DFT results

Formula & Space group & Theory & Result \\
\hline
TiVAl2 & P4/mmm & r²SCAN & unscreened plasma energy of free electrons 3.30 eV; least unscreened plasma energy over polarisations 2.98 eV; lowest plasmon 16.46 eV; sunlight absorbed by an opaque piece 44 %; daylight through a 10 nm film 22 %; width of hyperbolic range 0.00 eV \\
orthorhombic ScNb2C3 (scandium niobium carbide) & Pnma & r²SCAN & unscreened plasma energy of free electrons 4.11 eV; least unscreened plasma energy over polarisations 3.54 eV; lowest plasmon 21.91 eV; sunlight absorbed by an opaque piece 50 %; daylight through a 10 nm film 31 %; width of hyperbolic range 0.00 eV \\
orthorhombic Pd3AuB (palladium gold boride) & Amm2 & r²SCAN & unscreened plasma energy of free electrons 5.99 eV; least unscreened plasma energy over polarisations 5.88 eV; lowest plasmon 21.51 eV; plasmonic quality −ε1/ε2 at 633 nm 0.33; sunlight absorbed by an opaque piece 38 %; daylight through a 10 nm film 33 % \\
orthorhombic Ir-Ga compound Ir2Ga & Cmc21 & r²SCAN & unscreened plasma energy of free electrons 4.17 eV; least unscreened plasma energy over polarisations 3.25 eV; lowest plasmon 14.83 eV; sunlight absorbed by an opaque piece 39 %; daylight through a 10 nm film 15 %; width of hyperbolic range 0.00 eV \\
Ca3RhGa3Ge2 & P-62m & r²SCAN & unscreened plasma energy of free electrons 3.81 eV; least unscreened plasma energy over polarisations 3.17 eV; lowest plasmon 13.78 eV; sunlight absorbed by an opaque piece 48 %; daylight through a 10 nm film 21 %; width of hyperbolic range 0.00 eV \\
orthorhombic Ta-W compound TaW5 & Cmmm & r²SCAN & unscreened plasma energy of free electrons 6.48 eV; least unscreened plasma energy over polarisations 6.35 eV; plasmonic quality −ε1/ε2 at 633 nm 0.04; sunlight absorbed by an opaque piece 38 %; daylight through a 10 nm film 20 %; width of hyperbolic range 0.00 eV \\
tetragonal Ba-Ag-In compound BaAg4In2 & I4/mcm & r²SCAN & unscreened plasma energy of free electrons 4.97 eV; least unscreened plasma energy over polarisations 4.68 eV; lowest plasmon 8.83 eV; plasmonic quality −ε1/ε2 at 633 nm 0.13; sunlight absorbed by an opaque piece 36 %; daylight through a 10 nm film 28 % \\
Zr2AlSn3 & Amm2 & r²SCAN & unscreened plasma energy of free electrons 3.28 eV; least unscreened plasma energy over polarisations 2.53 eV; lowest plasmon 15.67 eV; sunlight absorbed by an opaque piece 46 %; daylight through a 10 nm film 18 %; width of hyperbolic range 0.00 eV \\
tetragonal MgPt5P (magnesium platinum phosphide) & P4/mmm & r²SCAN & unscreened plasma energy of free electrons 4.45 eV; lowest plasmon 18.64 eV; sunlight absorbed by an opaque piece 40 %; daylight through a 10 nm film 14 %; width of hyperbolic range 0.00 eV; mean interband ε2 from 800 to 2500 nm 28 \\
rhombohedral Ta-Cr-Co compound Ta2CrCo3 & R-3m & r²SCAN & unscreened plasma energy of free electrons 2.76 eV; least unscreened plasma energy over polarisations 2.66 eV; lowest plasmon 20.67 eV; sunlight absorbed by an opaque piece 38 %; daylight through a 10 nm film 14 %; width of hyperbolic range 0.00 eV \\
trigonal Ti-Co-Al compound Ti2Co4Al3 & P-3m1 & r²SCAN & unscreened plasma energy of free electrons 2.80 eV; least unscreened plasma energy over polarisations 2.63 eV; lowest plasmon 17.19 eV; sunlight absorbed by an opaque piece 49 %; daylight through a 10 nm film 16 %; width of hyperbolic range 0.00 eV \\
rhombohedral La2BiTe (lanthanum bismuth telluride) & R-3m & r²SCAN+rVV10 & unscreened plasma energy of free electrons 3.77 eV; least unscreened plasma energy over polarisations 3.68 eV; lowest plasmon 1.16 eV; width of clear window above plasmon 0.19 eV; sunlight absorbed by an opaque piece 62 %; daylight through a 10 nm film 48 % \\
Fe3Rh4Ge & P4/mmm & r²SCAN & unscreened plasma energy of free electrons 3.35 eV; least unscreened plasma energy over polarisations 2.42 eV; lowest plasmon 17.68 eV; sunlight absorbed by an opaque piece 38 %; daylight through a 10 nm film 12 %; width of hyperbolic range 0.04 eV \\
YSc2AgO & P4/mmm & r²SCAN & unscreened plasma energy of free electrons 2.47 eV; least unscreened plasma energy over polarisations 2.20 eV; lowest plasmon 7.50 eV; sunlight absorbed by an opaque piece 50 %; daylight through a 10 nm film 28 %; width of hyperbolic range 0.00 eV \\
Sc3TiNi8 & R3m & r²SCAN & unscreened plasma energy of free electrons 2.78 eV; least unscreened plasma energy over polarisations 2.46 eV; lowest plasmon 9.72 eV; plasmonic quality −ε1/ε2 at 633 nm 0.80; sunlight absorbed by an opaque piece 33 %; daylight through a 10 nm film 23 % \\
tetragonal Ca-Mg-Ag compound CaMg2Ag3 & P4/mmm & r²SCAN & unscreened plasma energy of free electrons 6.64 eV; least unscreened plasma energy over polarisations 5.63 eV; lowest plasmon 8.32 eV; plasmonic quality −ε1/ε2 at 633 nm 1.8; sunlight absorbed by an opaque piece 17 %; daylight through a 10 nm film 36 % \\
BaMg5Au3 & Cmcm & r²SCAN & unscreened plasma energy of free electrons 4.41 eV; least unscreened plasma energy over polarisations 3.29 eV; lowest plasmon 8.42 eV; plasmonic quality −ε1/ε2 at 633 nm 1.1; sunlight absorbed by an opaque piece 27 %; daylight through a 10 nm film 34 % \\
Li2AgIn & F-43m & r²SCAN & unscreened plasma energy of free electrons 7.53 eV; lowest plasmon 2.93 eV; width of clear window above plasmon 0.00 eV; plasmonic quality −ε1/ε2 at 633 nm 5.8; sunlight absorbed by an opaque piece 16 %; daylight through a 10 nm film 67 % \\
YRuAsO & P4/nmm & r²SCAN & unscreened plasma energy of free electrons 2.80 eV; least unscreened plasma energy over polarisations 0.40 eV; lowest plasmon 16.66 eV; sunlight absorbed by an opaque piece 60 %; daylight through a 10 nm film 25 %; width of hyperbolic range 0.34 eV \\
tetragonal Fe-Rh-Zn-Al compound FeRh4ZnAl2 & P4/mmm & r²SCAN & unscreened plasma energy of free electrons 4.41 eV; least unscreened plasma energy over polarisations 4.14 eV; lowest plasmon 19.68 eV; sunlight absorbed by an opaque piece 45 %; daylight through a 10 nm film 19 %; width of hyperbolic range 0.00 eV \\
monoclinic La4RhPTe2 & P2/m & r²SCAN+rVV10 & unscreened plasma energy of free electrons 2.11 eV; least unscreened plasma energy over polarisations 1.49 eV; lowest plasmon 13.81 eV; sunlight absorbed by an opaque piece 65 %; daylight through a 10 nm film 40 %; width of hyperbolic range 0.02 eV \\
rhombohedral Ce3UO8 (cerium uranium oxide) & R-3m & r²SCAN+U & unscreened plasma energy of free electrons 0.75 eV; lowest plasmon 14.18 eV; sunlight absorbed by an opaque piece 81 %; daylight through a 10 nm film 87 %; mean interband ε2 from 800 to 2500 nm 0.61 \\
orthorhombic Sr-Zn-Bi compound Sr2Zn2Bi3 & Cmcm & r²SCAN+rVV10 & unscreened plasma energy of free electrons 3.75 eV; least unscreened plasma energy over polarisations 1.05 eV; lowest plasmon 11.49 eV; sunlight absorbed by an opaque piece 48 %; daylight through a 10 nm film 23 %; width of hyperbolic range 0.34 eV \\
tetragonal La-Ni-Ga-Al compound La2Ni4Ga3Al & P-4m2 & r²SCAN & unscreened plasma energy of free electrons 4.07 eV; least unscreened plasma energy over polarisations 2.81 eV; lowest plasmon 13.50 eV; plasmonic quality −ε1/ε2 at 633 nm 0.42; sunlight absorbed by an opaque piece 37 %; daylight through a 10 nm film 30 % \\
TaAuZn2 & P4mm & r²SCAN & unscreened plasma energy of free electrons 5.61 eV; least unscreened plasma energy over polarisations 4.54 eV; lowest plasmon 14.57 eV; sunlight absorbed by an opaque piece 41 %; daylight through a 10 nm film 21 %; width of hyperbolic range 0.04 eV \\
Nb4InC2P & P-6m2 & r²SCAN & unscreened plasma energy of free electrons 4.26 eV; least unscreened plasma energy over polarisations 3.09 eV; lowest plasmon 20.35 eV; sunlight absorbed by an opaque piece 46 %; daylight through a 10 nm film 21 %; width of hyperbolic range 0.00 eV \\
tetragonal Fe-Au-Al compound FeAuAl2 & P4/mmm & r²SCAN & unscreened plasma energy of free electrons 4.99 eV; least unscreened plasma energy over polarisations 3.84 eV; lowest plasmon 18.42 eV; plasmonic quality −ε1/ε2 at 633 nm 0.08; sunlight absorbed by an opaque piece 42 %; daylight through a 10 nm film 27 % \\
hexagonal Y-Mg-Au compound YMgAu & P-62m & r²SCAN & unscreened plasma energy of free electrons 3.90 eV; least unscreened plasma energy over polarisations 3.19 eV; lowest plasmon 11.75 eV; plasmonic quality −ε1/ε2 at 633 nm 0.44; sunlight absorbed by an opaque piece 36 %; daylight through a 10 nm film 26 % \\
tetragonal Ca4Au3Ge (calcium gold germanide) & I4/mmm & r²SCAN & unscreened plasma energy of free electrons 4.12 eV; least unscreened plasma energy over polarisations 2.61 eV; lowest plasmon 11.66 eV; plasmonic quality −ε1/ε2 at 633 nm 1.6; sunlight absorbed by an opaque piece 32 %; daylight through a 10 nm film 50 % \\
tetragonal Fe-Pt-Al compound FePtAl2 & P4/mmm & r²SCAN & unscreened plasma energy of free electrons 5.84 eV; least unscreened plasma energy over polarisations 5.50 eV; lowest plasmon 19.70 eV; sunlight absorbed by an opaque piece 45 %; daylight through a 10 nm film 26 %; width of hyperbolic range 0.00 eV \\
trigonal Ta4Au2CN & P-3m1 & r²SCAN & unscreened plasma energy of free electrons 4.62 eV; least unscreened plasma energy over polarisations 3.81 eV; lowest plasmon 17.80 eV; sunlight absorbed by an opaque piece 43 %; daylight through a 10 nm film 22 %; width of hyperbolic range 0.00 eV \\
trigonal Hf6N (hafnium nitride) & P-31m & r²SCAN & unscreened plasma energy of free electrons 2.43 eV; least unscreened plasma energy over polarisations 2.14 eV; lowest plasmon 9.34 eV; sunlight absorbed by an opaque piece 45 %; daylight through a 10 nm film 21 %; width of hyperbolic range 0.00 eV \\